rhombohedral V₃Cr₄ intermetallic (space group R3̄), 5 GPa by MACE-MPA-0 (machine-learned potential) -> volume 12.1 Å³/atom
tetragonal barium hafnium oxide Ba₂HfO₄ (space group I4/mmm), +1% (110) biaxial strain by GW (G0W0 from PBE) -> calculated band gap 4.73 eV
tetragonal Ag₂AuIn intermetallic (space group P4/mmm), in the unit cell of Ni₂AuIn by PET-OMat-S (machine-learned potential) -> shear modulus (Hill average) 54.81 GPa, Young's modulus (Hill average) 155.3 GPa, elastic constant C11 384.2 GPa, elastic constant C12 239.1 GPa, elastic constant C13 310.1 GPa, elastic constant C33 328.1 GPa
tetragonal strontium scandium tantalum oxide Sr₂ScTaO₆ (space group P4/mmm) by PBEsol -> elastic constant C33 310.0 GPa, elastic constant C44 67.23 GPa, Poisson's ratio (Hill average) 0.262, longitudinal speed of sound in a polycrystal 6.822 km/s, transverse speed of sound in a polycrystal 3.873 km/s, elastic Debye temperature 542.3 K